First-principles data

wurtzite aluminium nitride (P6₃mc), vacancy-scandium pair (VAl–ScAl), charge -2, spin 1/2, about C1 symmetry, nucleus: N with 3 Al at 1.87 to 1.89 Å, with the most spin
functional: PBEsol on HSE06 geometries
isotropic ¹⁴N hyperfine coupling a: 19.0 MHz
axial ¹⁴N hyperfine coupling b (A∥ = a + 2b): 28.0 MHz
quadrupole coupling eQVzz/h of ¹⁴N: 3.88 MHz
net spin on the atom (in its Voronoi cell): 0.624 electrons

wurtzite GaN (P63mc), B on Ga's site next to In on Ga's site, charge +1, spin 1/2, about C1 symmetry, nucleus: N with 4 Ga at 1.95 Å, 2.97 Å from the atom with the most spin
functional: r2SCAN on HSE06 geometries
remark: in a test radical the isotropic part was over 25% off the all-electron value
isotropic ¹⁴N hyperfine coupling a: 5.30 MHz
axial ¹⁴N hyperfine coupling b (A∥ = a + 2b): 2.92 MHz